| Formula | Space group | System | Method | Remark | Result |
|---|---|---|---|---|---|
| rhombohedral LaIrAl2 | R3m | (11-20) face, 10.9 Å thick film | vdW-DF3-opt2 | doubtful: it includes the strain energy of another functional's geometry | γ_surf 1.39 J/m^2 |
| monoclinic CoPtSe4 | P2/m | - | rVV10 | - | atomic volume 20.2 Å3/atom |
| hexagonal BaMn3As3 | P6_3/m | (0001) face, 10.2 Å thick film | PBEsol | - | average nearest-neighbor distance ⟨dNN⟩ 2.473 Å; slab thickness between the outermost nuclei 8.386 Å; smallest interatomic separation 2.243 Å |
| monoclinic Mg2ZnCd3Se4Te2 | Cm | - | MACE-MPA-0 (machine-learned potential) | - | formation energy -0.79 eV atom⁻¹ |
| hexagonal Zr4GaSnC2 | P-6m2 | (11-20) face, 5.0 Å thick film | PBEsol | - | E_vac − EF 3.43 eV |
| orthorhombic MgCd2SSe2 | Cmc2_1 | (100) face, 12.6 Å thick film | HSE06 | - | γ_surf 0.31 J/m^2 |
| rhombohedral magnesium hexafluorostannate | R-3 | (11-20) face, 10.6 Å thick film | HSE06 | - | ionization energy 11.17 eV |
| tetragonal Y3AgCu2 | P4/mmm | - | PBEsol | without LO-TO splitting | ω_max(Γ) 161 cm-1 |
| Mg2Sc2MnS6 | C2/m | (110) surface, 15.7 Å film | optPBE-vdW | - | conduction band minimum below the vacuum level 4.38 eV |
| hexagonal Ti4AlSiN2 | P-6m2 | neutral antisite nitrogen on the silicon sublattice (N_Si), 32-atom supercell | HSE06 | - | DOS near EF (about ±0.4 eV) 0.326 states/eV per atom |
| monoclinic CsTaSBr4 | C2 | - | PET-MAD-S 1.6 (machine-learned potential) | - | atomic volume 32.9 Å3/atom |
| orthorhombic Cu5P2 | Ibam | - | r2SCAN+D3(BJ)-ATM | - | calculated energy band gap 0.00 eV |
| rhombohedral PtNiF2 | R-3m | (11-20) face, 4.2 Å thick film | HSE06 | doubtful | degree of spin polarisation around EF -62.27 % |
| Pt2SSe2Te | Pm | neutral Se interstitial, 24-atom cell | HSE06+D3(BJ) | - | DOS near EF (about ±0.4 eV) 0.161 states/eV per atom |
| orthorhombic SnGe2Se2Te | Cmc2_1 | (100) face, 8.7 Å thick film | PBEsol | - | conduction band minimum below the vacuum level 3.75 eV |
| orthorhombic YAlN2 | Pna2_1 | (010) face, 10.5 Å thick film | r2SCAN | - | conduction band minimum below the vacuum level 1.53 eV |
| Ag8Zn2Ga | - | (001) thin film, around 12 Å in thickness, indices relative to the ordered structure's axes, outermost Ag exchanged for Li | HSE06 | - | DOS near EF (about ±0.2 eV) 0.302 states/eV per atom |
| tetragonal Ir5CuAl4 | P4/mmm | (110) face, 4.2 Å thick film | r2SCAN | - | γ_surf 2.39 J/m^2 |
| VSnSe4 | - | sulfur substituting for selenium (S_Se) (next to 2 Sn and 1 V) in a sheet, with 6.25% sulfur | r2SCAN | - | E_vac − EF 5.95 eV |
| Pd5Au | C2/m | (100) surface, 6.8 Å film | r2SCAN | - | DOS near EF (about ±0.2 eV) 1.983 states/eV per atom |
| tetragonal SrCu2SiS4 | I-42m | (100) face, 9.2 Å thick film | r2SCAN | - | conduction band minimum below the vacuum level 3.37 eV |
| trigonal BiCo2F9 | P321 | chlorine substituting for fluorine (Cl_F) (next to 1 Co), 1 in every 27 substituted | r2SCAN | not the ground state | mean shortest interatomic distance from the doping site 2.367 Å |
| monoclinic ordered CsK0.5Na0.5AuAs | Pm | - | PBEsol | - | formation energy -0.43 eV atom⁻¹ |
| trigonal Pb2SnSTe2 | P-3m1 | (11-20) face, 8.8 Å thick film | HSE06 | - | calculated energy band gap 1.24 eV |